DFT results

Crystal, Functional, Remark, Decadic logarithm of k∞ in s⁻¹ at a temperature of 200 °C, Decadic logarithm of k∞ in s⁻¹ at a temperature of 300 °C, Decadic logarithm of k∞ in s⁻¹ at a temperature of 400 °C
gas-phase reaction Sb(NHMe)3 → SbH(NHMe)2 + HN=CH2, transition-state theory on PBE0-D3(BJ), not checked against measurements, -8.3, -4.5, -1.9